Task: estimate the r2SCAN result for ErAu2/β-Ga2O3(-201).
Answer: interfacial energy per unit area (γ_int) -0.62 J m⁻²

Task: estimate the r2SCAN result for TaN/SiGe(001).
Answer: interfacial energy per unit area (γ_int) 0.15 J m⁻²